Simulation summary

When a niobium-for-hafnium substitution in 1T-hafnium disulfide (P-3m1, #164) is calculated with r2SCAN+rVV10 with HSE06 band edges, the (+1/0) charge transition level above the VBM is 1.06 eV, the (+1/0) charge transition level below the CBM is 0.79 eV, the (0/−1) charge transition level above the VBM is 1.41 eV and the (0/−1) charge transition level below the CBM is 0.45 eV.
We ran HSE06 on a magnesium vacancy in MgAs2 (I4_122, #98) (remark: further charges may be stable) and found that its (+2/0) charge transition level above the VBM is 0.19 eV, its (+2/0) charge transition level below the CBM is 1.29 eV, its (0/−2) charge transition level above the VBM is 0.75 eV and its (0/−2) charge transition level below the CBM is 0.74 eV.
We ran HSE06 on a titanium-for-vanadium substitution in alpha-vanadium pentoxide and found that its (+2/+1) charge transition level above the VBM is 1.38 eV, its (+2/+1) charge transition level below the CBM is 1.89 eV, its (+1/−1) charge transition level above the VBM is 1.66 eV and its (+1/−1) charge transition level below the CBM is 1.61 eV.
We ran HSE06 on a selenium vacancy in BaSb2Se4 (P2_1/c, #14) (reduced coordinates (0.23, 0.16, 0.57), position 4e) (remark: further charges may be stable) and found that its (+2/0) charge transition level above the VBM is 0.70 eV and its (+2/0) charge transition level below the CBM is 0.95 eV.
We ran HSE06 on O on N's site next to O on N's site in beta-Si3N4 (P63/m) (remark: the host may rearrange around O_N–O_N(-2); some electrons of O_N–O_N(-3) may be the host's own) and found that its (−2/−3) charge transition level above the VBM is 5.46 eV and its (−2/−3) charge transition level below the CBM is 0.32 eV.
When an aluminum-for-titanium substitution in CsNaTiO3 (Cmcm, #63) is calculated with HSE06, the (+1/0) charge transition level above the VBM is 1.06 eV, the (+1/0) charge transition level below the CBM is 4.10 eV, the (0/−1) charge transition level above the VBM is 1.63 eV and the (0/−1) charge transition level below the CBM is 3.53 eV.
We ran HSE06 on an aluminum-for-zirconium substitution in 1T-zirconium diselenide and found that its (0/−1) charge transition level above the VBM is 0.00 eV and its (0/−1) charge transition level below the CBM is 0.96 eV.
We ran r2SCAN with HSE06 band edges on a titanium self-interstitial in barium tetratitanate (BaTi4O9) (Pmmn, #59) (remark: further charges may be stable) and found that its (+1/0) charge transition level above the VBM is 3.82 eV and its (+1/0) charge transition level below the CBM is 0.61 eV.
We ran r2SCAN with HSE06 band edges on a silicon self-interstitial in Ca4SiN4 (P2_1/c, #14) (remark: further charges may be stable) and found that its (+4/+3) charge transition level above the VBM is 0.37 eV, its (+4/+3) charge transition level below the CBM is 2.10 eV, its (+3/+2) charge transition level above the VBM is 1.35 eV, its (+3/+2) charge transition level below the CBM is 1.11 eV, its (+2/+1) charge transition level above the VBM is 1.43 eV and its (+2/+1) charge transition level below the CBM is 1.03 eV.
When a fluorine-for-selenium substitution in AgZn2GaSe4 (I-42m, #121) is calculated with HSE06, the (+1/−1) charge transition level above the VBM is 1.58 eV and the (+1/−1) charge transition level below the CBM is 0.25 eV.
We ran r2SCAN+rVV10 with HSE06 band edges on a selenium-for-arsenic substitution in BaAgAs (P6_3/mmc, #194) and found that its (+1/0) charge transition level above the VBM is 0.69 eV and its (+1/0) charge transition level below the CBM is 0.00 eV.
When a lead-for-bismuth substitution in BiInTe2 (R3m, #160) is calculated with r2SCAN+rVV10 with HSE06 band edges (remark: The perfect crystal gains by a distortion that a defect or a carrier set off in another calculation, so it is probably unstable at 0 K, and these numbers are for the undistorted form), the (0/−1) charge transition level above the VBM is 0.00 eV and the (0/−1) charge transition level below the CBM is 0.15 eV.